Formula & Space group & Case & Functional & Remark & Result \\
\hline
(010)-oriented orthorhombic Ga$_3$NAsSb surface & Imm2, no. 44 & 3.9 Å thin film & LDA & doubtful: the k-points may have missed a band edge, or a crossing of bands & density of states within about 0.2 eV of the Fermi energy 0.058 states/eV per atom \\
MgCdZn2Se4 & I-42m & - & r2SCAN & - & unit cell dimension a 5.823 Å; cell length c 11.81 Å \\
(110)-oriented cubic Fr$_3$Bi surface & Fm$\bar{3}$m, no. 225 & 6.6 Å thin film & r2SCAN+SOC & doubtful: it includes the strain energy of another functional's geometry & surface energy γ 0.11 J m-2 \\
(10$\bar{1}$0)-oriented trigonal PtCu$_2$ surface & P$\bar{3}$m1, no. 164 & 6.9 Å thin film & r2SCAN+D3(BJ)-ATM+SOC & - & calculated energy band gap 0.00 eV \\
(100)-oriented monoclinic Na$_4$GaI$_5$ surface & C2/m, no. 12 & 6.6 Å thin film & HSE06 & - & CBM depth below vacuum 2.31 eV \\
Y5Ir4In & P4/mmm & (110) surface, 4.7 Å film & r2SCAN+SOC & doubtful & density of states within about 0.2 eV of the Fermi energy 0.519 states/eV per atom \\
monoclinic Sn$_2$Ge$_6$Se$_7$Te & Pm, no. 6 & v$_\text{Ge}^{×}$ center (site 3 of 6), 32-atom host supercell & HSE06 & doubtful: the cells may differ in a second way, such as a distortion that only some of them made, so their differences needn't come from the stated change & calculated largest energy gap near the Fermi level 0.302 eV; calculated energy of the lowest unoccupied state relative to the highest occupied state 0.302 eV \\
Be12Nb & I4/mmm & neutral Nb vacancy, 52-atom cell, Nb-rich & MS-PBEl & doubtful: it includes the strain energy of another functional's geometry & formation energy E$_f$ 3.84 eV \\
orthorhombic Mg$_2$AsSb$_3$ & Cmc2$_1$, no. 36 & - & r2SCAN & - & median ħω of optical transitions 2.103 eV \\
Rb$_2$MgHF$_3$ & - & (100) film, ~10 Å slab cut parallel to the {100} planes of the tetragonal parent structure & r2SCAN & - & CBM depth below vacuum 0.38 eV \\
NbMnRuIr & F-43m & (110) surface, 6.5 Å film & TM & - & work function 4.67 eV \\
(010)-oriented monoclinic Rb$_2$WF$_4$Cl$_2$ surface & C2/m, no. 12 & 9.2 Å thin film & r2SCAN+SOC & - & CBM depth below vacuum 2.80 eV \\
monoclinic Sc$_2$Zn$_2$Si & C2/m, no. 12 & - & PET-OMat-S (machine-learned potential) & - & atomic volume 17.3 A^3/atom \\
Y3Pd2Al & P4/mmm & (110) surface, 7.3 Å film & PBEsol & - & work function 3.45 eV \\
FeRhAl2 & P4/mmm & - & BEEF-vdW & - & density of states within about 0.2 eV of the Fermi energy 0.674 states/eV per atom; average Fermi velocity 3.191 10⁵ m/s; spin polarization near E$_F$ -51.40 %; largest atomic spin magnetic moment 0.357 Bohr magnetons \\
(100)-oriented tetragonal TiNi$_4$Cu$_3$ surface & I4/mmm, no. 139 & 5.5 Å thin film & EAM (force field) & - & surface energy γ 1.67 J m-2 \\